Simulation summary

According to GGA-PBEsol, Sc2Se3 (Fddd) (ε_[001] = -1.5%, uniaxial) has a calculated smallest valence-to-conduction band gap at the same k-point of 0.275 eV. When unstrained Sc2Se3 (Fddd) is measured, the band gap is 2.13 eV.

According to r²SCAN, ordered Hg0.2Zn0.8S0.6Se0.4 (Imm2) has a formation energy of -0.78 eV per atom.

According to HSE, SrO2 (I4/mmm) (ε_[100] = +1%, uniaxial) has a calculated smallest valence-to-conduction band gap at the same k-point of 4.542 eV, an E_strain of 0.679 meV/atom and a uniaxial stress (tension positive) of 1.489 GPa.

At the r²SCAN level, Al2In3N3Sb2 (Imm2) shows an electronic density of states near the Fermi level (within about 0.2 eV) of 0.171 states/eV per atom.

At the MACE-MPA-0 (machine-learned potential) level, ZnCdCaSi2 (I-4m2) shows a polycrystalline shear modulus in the Voigt-Reuss-Hill approximation of 21.97 GPa, a Hill-averaged Young's modulus of 58.38 GPa, a second-order elastic constant C11 of 90.74 GPa, a second-order elastic constant C12 of 27.73 GPa, a second-order elastic constant C13 of 40.53 GPa and a second-order elastic constant C33 of 121.2 GPa.

According to rev-vdW-DF2, InCuBr4 (C2/m) has an average volume per atom of 27.0 A^3/atom.

At the PBEsol+DMFT level, antiperovskite AlTi3N (+3% biaxial strain parallel to (111)) shows a largest persistent d-electron local moment in the paramagnet of 0.201 Bohr magnetons, a largest unscreened (instantaneous) d-shell local moment of 1.610 Bohr magnetons and an effective mass enhancement of 1.288.

According to HSE, NbNaO3 (P4mm) has a lattice parameter along the a axis of 3.901 Å, a c-axis lattice parameter of 4.053 Å, a density ρ of 4.412 g/cm^3 and a mean nearest-neighbour distance of 2.021 Å. Experiment gives NbNaO3 (Pbcm) a density of 4.57 g/cm³ (theoretical (X-ray) density).